DFT results

Crystal	Symmetry	Method	Volume [Å³/atom]
NaCdI3	R-3	r2SCAN meta-GGA	36.8